DFT results

BuSH adsorbed on Co(0001), with a full layer of H in fcc hollows, non-dissociative adsorption, θ = 1.19 nm⁻² / r2SCAN+rVV10 (remark: not checked against measurements) / adsorption energy (negative if bound): -0.58 eV
outward diffusion of N at the Mo(110) surface, 1.8 N atoms/nm², from its most stable site up to 2.15 Å deep to that on the surface / BEEF-vdW on rescaled rev-vdW-DF2 geometries / overall barrier (without zero-point energy): 0.25 eV
amorphous SiO2 with 4.1 OH per nm², tricarbonyl(trimethylenemethane)ruthenium adsorbed on a full inhibitor layer of butylphosphonic acid (bound by BuPO3H2 + OH* → PC4H10O3* + H2O; 3.4 per nm²), 1.45 nm² cell / rev-vdW-DF2//r2SCAN+rVV10 (remark: not checked against measurements; one patch of a glass that a learned potential made; the slab has a lower form) / molecular adsorption energy (negative if bound): -0.65 eV
(1 1 0)-oriented zirconium disilicide surface (Cmcm, #63), outer planes as cut: Si/Zr/Zr/Si at depths of 0.0/0.5/1.3/1.8 Å, axes: 3.7 × 14.8 × 3.7 Å / RPBE//rev-vdW-DF2 (remark: not checked against measurements) / work function: 4.05 eV; vs measured: ZrSi2 (Cmcm): work function = 3.95 eV
a-In–Ga–Zn–O with cation ratio In:Ga:Zn = 2:3:1, O atom (bonded to 3 Ga; 3.78 Å from the defect) at interstitial H (charge +1; as a hydroxyl; nearest metals Ga at 2.4 Å, In at 2.6 Å, In at 2.9 Å, Zn at 3.0 Å and Ga at 3.1 Å) / DFT-r2SCAN (remark: not checked against measurements; a learned potential made the glass; includes a lasting rearrangement of the glass; without the cell's charged background, about 0.2 eV higher per unit of positive charge; with the core hole its sign may differ) / initial-state O 1s binding-energy shift (relative to its element's mean in the defect-free film): 0.23 eV / initial-state O 1s binding-energy shift (relative to the same atom without the defect): 0.27 eV
a-In–Ga–Zn–O with cation ratio In:Ga:Zn = 3:1:1, O atom (bonded to 2 In and 1 Zn; to 3 In and 1 Zn without the defect; 3.61 Å from the defect) at interstitial H (charge +1; as a hydroxyl; nearest metals In at 2.6 Å, In at 2.7 Å, Zn at 2.9 Å, In at 2.9 Å and In at 3.1 Å) / DFT-r2SCAN (remark: not checked against measurements; a learned potential made the glass; without the cell's charged background, about 0.2 eV higher per unit of positive charge; with the core hole its sign may differ) / initial-state O 1s binding-energy shift (relative to its element's mean in the defect-free film): -0.39 eV / initial-state O 1s binding-energy shift (relative to the same atom without the defect): 0.02 eV
carborundum (P6_3mc, #186), substitutional Ge on the C site at the (6,2) double Shockley stacking fault on the (0001) plane, 4H phase, Zhdanov symbol read toward the Si-terminated face, defect charge 0, with respect to its quasi-cubic bulk site / PBEsol on rescaled r2SCAN geometries (VASP) (remark: not checked against measurements) / site energy (0.9 Å from the fault's middle towards the cation face, in cubic stacking): 0.027 eV / site energy (1.6 Å from the fault's middle towards the anion face, in cubic stacking): 0.026 eV / site energy (4.1 Å from the fault's middle towards the anion face, in cubic stacking): 0.015 eV
aqueous equilibrium C2H6O7P2²⁻ ⇌ C2H5O7P2³⁻ + H⁺, ligand, in any protonation state: 1-hydroxyethane-1,1-diphosphonate / r2SCAN-D4/SMD//B3LYP-D4 with no outer waters and a literature proton hydration energy (remark: the same calculation in ωB97M-V/SMD missed its lab check; the method's mean absolute error on like measurements is 3.4 log units) / pKa at 25 °C: 9.9
diamond cubic elemental silicon, molybdenum at an interstitial site, total magnetization (μB): 1 for q = +1, 0 for q = 0 / DD-r2SCAN (remark: such barriers missed their lab check, and real ones can be far lower) / Marcus capture barrier (electron capture at charge +1): 2.00 eV / Marcus capture barrier (hole capture at charge 0): 0.12 eV
gas-phase silylation Ru(C2H5)Cp(CO)2 + SiH4 → Ru(C2H5)(SiH3)(CO)2 + CpH / PW6B95-D3(BJ)//ωB97X-D3(BJ) (remark: not checked against measurements) / activation enthalpy at 298 K (from separated reactants, singlet path): 178.6 kJ/mol
the Ru adatom on hcp Ru(10-12), in a larger cell of 128 sites, ideal cut, lowest-energy termination / DFT-PBEsol (remark: the same calculation in r2SCAN missed its lab check) / migration barrier (along [010]): 1.04 eV / migration barrier (across [010]): 1.97 eV
bare (110) face of tungsten, inhibitor layer of acetylacetone (enol) (bound by Hacac → C5H7O2* + ½ H2), supercell area of 1.48 nm² / r2SCAN+rVV10 (remark: this method missed its lab check on layers' densities and losses; this form may be reached only by further steps) / saturation coverage (until sites run out or further molecules gain over 2.0 eV less than the first): 2.7 molecules per nm²
a-SiCN:H (39 at.% H, Si36N22C28H54), reaction Si-CH3 + NH3 → Si-NH2 + CH4 of one molecule with one Si-CH3 bond, product of attack on Si (linked to 1 N, 3 C) with C leaving (linked to 3 H, 1 Si, at 105°/113°/116° to the bond), for one representative linkage of 1.87 Å / r2SCAN+rVV10 (remark: the glass is a bond-switching model) / distance from the attacked Si to the molecule's N: 1.73 Å
3C-SiC (F-43m) with Te on 3.12% of the C sites (1.5×10²¹ cm⁻³), periodic array of neutral dopants, at the undoped r2SCAN lattice, no spin-orbit coupling / DFT-r2SCAN (remark: not checked against measurements) / spectral weight kept by the unfolded band (at the Fermi surface): 56 % / share of the band on Te (at the Fermi surface): 5.5 % / share of the band on the replaced atom before doping (at the Fermi surface): 0.9 %
equilibrium in water between reactants [VOF(OH)(H2O)3]⁺ + HF and products [VOF2(H2O)3]⁺ + H2O / r2SCAN-D4/SMD//B3LYP-D4 with 12 explicit outer waters (remark: not checked against measurements, and ωB97M-V/SMD's mean absolute error on binding constants is 1.8 log units) / log10 of the equilibrium constant at 25 °C: 1.3
hexagonal titanium diboride, r²SCAN geometry / DFT-HSE06 / ballistic conductance per area (across the (0001) plane): 0.303 ×10¹⁵ S/m² / ballistic conductance per area (across the (10-10) plane): 0.357 ×10¹⁵ S/m² / ballistic conductance per area (across the (11-20) plane): 0.358 ×10¹⁵ S/m² / ballistic conductance per area (across the (10-11) plane): 0.341 ×10¹⁵ S/m²